V(Ge)⁰ in β-MoGe₂ (periodic cell with 27 atoms) was studied in GGA-PBE, where its average outward displacement of the defect's nearest neighbors equals -0.026 angstrom and its maximum atomic displacement in the host lattice equals 0.323 angstrom.
V(Co)⁰ in trigonal Al₃NiCo₂ in P3̄m1 (periodic cell with 36 atoms) was studied in GGA-PBE, where its average outward displacement of the defect's nearest neighbors equals -0.056 angstrom and its maximum atomic displacement in the host lattice equals 0.085 angstrom.
V(Mg)⁰ in tetragonal ordered Mg₀.₅Zn₀.₅O in P4/mmm (biaxial ε∥ = +3% on (001), 32 atoms/cell) was studied in GGA-PBE, where its average outward displacement of the defect's nearest neighbors equals 0.143 angstrom and its maximum atomic displacement in the host lattice equals 0.169 angstrom.
Sb(Te)⁰ (site 2 of 4) in hexagonal GeSb₄Te₇ in P3̄m1 (periodic cell with 36 atoms) was studied in rev-vdW-DF2, where its average outward displacement of the defect's nearest neighbors equals -0.126 angstrom and its maximum atomic displacement in the host lattice equals 0.129 angstrom.
Ti(Ta)⁰ in cubic TiTa₃C₄ in Pm3̄m (periodic cell with 32 atoms) was studied in GGA-PBE, where its average outward displacement of the defect's nearest neighbors equals -0.013 angstrom and its maximum atomic displacement in the host lattice equals 0.018 angstrom.
V(Si)⁰ (site 1 of 2) in orthorhombic Ti₃TaSi₄ in Pmmm (periodic cell with 32 atoms) was studied in GGA-PBE, where its average outward displacement of the defect's nearest neighbors equals -0.035 angstrom and its maximum atomic displacement in the host lattice equals 0.137 angstrom.
A neutral Ta vacancy (site 2 of 3) in Ta6AlSiC4 in P-6m2 (48-atom cell) was studied in GGA-PBEsol, where its average outward displacement of the defect's nearest neighbors equals -0.003 angstrom and its maximum atomic displacement in the host lattice equals 0.108 angstrom.
A neutral Ga vacancy (site 1 of 3) in Ga3Al2N5 in Cm (30-atom cell) was studied in GGA-PBEsol, where its average outward displacement of the defect's nearest neighbors equals 0.178 angstrom and its maximum atomic displacement in the host lattice equals 0.194 angstrom.
Within GGA-PBEsol, V(Y)⁰ (site 1 of 4) in trigonal ordered Y₂In₀.₅Al₀.₅N₃ in P3m1 (periodic cell with 36 atoms) is found to have an average outward displacement of the defect's nearest neighbors of 0.182 angstrom and a maximum atomic displacement in the host lattice of 0.189 angstrom.
A neutral Cu vacancy (site 2 of 2) in Cu2ZnSnS4 in I-4 (32-atom cell) was studied in r²SCAN, where its average outward displacement of the defect's nearest neighbors equals -0.051 angstrom and its maximum atomic displacement in the host lattice equals 0.076 angstrom.
Within GGA-PBEsol, Ge(Si)⁰ (4-fold site) in orthorhombic GeSi₂N₄ in Imma (periodic cell with 28 atoms) is found to have an average outward displacement of the defect's nearest neighbors of 0.068 angstrom and a maximum atomic displacement in the host lattice of 0.070 angstrom.
V(P)⁰ in rhombohedral Cs₄PBr in R3̄m (periodic cell with 24 atoms) was studied in GGA-PBE, where its average outward displacement of the defect's nearest neighbors equals 0.233 angstrom and its maximum atomic displacement in the host lattice equals 0.269 angstrom.
Mg(Zn)⁰ in monoclinic ordered Mg₀.₅Zn₀.₅Cl₂ in P2/m (periodic cell with 24 atoms) was studied in PBE+D3(BJ), where its average outward displacement of the defect's nearest neighbors equals 0.022 angstrom and its maximum atomic displacement in the host lattice equals 0.026 angstrom.
V(Mo)⁰ (site 2 of 2) in trigonal MoTiN₂ in P3m1 (periodic cell with 32 atoms) was studied in r²SCAN, where its average outward displacement of the defect's nearest neighbors equals 0.041 angstrom and its maximum atomic displacement in the host lattice equals 0.152 angstrom.
Within GGA-PBEsol, V(Mo)⁰ in hexagonal ordered W₀.₆Mo₀.₄N in P6̄m2 (periodic cell with 40 atoms) is found to have an average outward displacement of the defect's nearest neighbors of 0.015 angstrom and a maximum atomic displacement in the host lattice of 0.119 angstrom.
V(N)⁰ (site 4 of 7) in rhombohedral AlGaIn₅N₇ in R3m (periodic cell with 42 atoms) was studied in GGA-PBE, where its average outward displacement of the defect's nearest neighbors equals -0.040 angstrom and its maximum atomic displacement in the host lattice equals 0.191 angstrom.